Cd4Zn2S3Te3 (space group Cm); evGW0@r2SCAN; calculated minimum direct energy gap: 1.244 eV
FeNi6 (space group R-3m); MACE-MPA-0 (machine-learned potential); volume per atom: 11 Å^3/atom
CoNb2O6 (space group C2/m); LDA+U (remark: doubtful); conduction-band effective mass: 7.23 m0
Ta2Nb4As3Sb3 (space group Cm); PET-OMAD-S (machine-learned potential) (remark: without LO-TO splitting); ω_max(Γ): 269 1/cm
O6S2SeYb6 (space group P-31m); DFT-r2SCAN (remark: doubtful: two programs disagree under PBEsol; 4f levels left out); calculated VBM–CBM gap: 3.1 eV
ordered GaP0.5As0.5 (space group Cm); GFN1-xTB (tight binding); volume per atom: 23 Å^3/atom
MoGaF6 (space group Fm-3m); TASK; largest single-site spin moment (m_max): 2.720 μB
CuMo5 (space group C2/m); r2SCAN+rVV10; N(E) within ~0.2 eV of E_F: 0.692 states/eV per atom